Calculated properties

Co4Mo2NbHfSi4 [Pm]
functional: PBE
formation energy: -0.66 eV/atom

rock-salt CsCl [Fm-3m], (001) surface, 7.1 Å film
functional: PBE
surface energy: 0.08 J/m2

ZnCdBe2Se4 [Cm]
functional: revPBE+D3
hole mass (harmonic mean over directions): 0.381 m_e

ThSiO4 [I41/amd], neutral O interstitial, 36-atom cell, from the pure elements
functional: r²SCAN
formation energy: 1.63 eV

Si6Ge5Sn [P1], O substituting for Ge (next to 3 Ge and 1 Si), 1 in 10
functional: PBE
lattice constant a: 3.991 Å
lattice constant b: 7.021 Å
lattice constant c: 10.38 Å
mean distance from the doped site to its 4 nearest neighbours: 2.527 Å
change in volume per atom: -0.773 %

ordered Sn0.25Si0.75(100) surface [C2/m], 9.9 Å thick hydrogen-passivated film
functional: r²SCAN
electron affinity: 3.63 eV

α-bismuth telluride, two-dimensional crystal, 2-layer stack
functional: r²SCAN+D4
cleavage energy: 0.25 J/m2

Al3NiRhIr(110) surface [P4mm], 6.3 Å thick film
functional: PBE
surface energy: 1.72 J/m2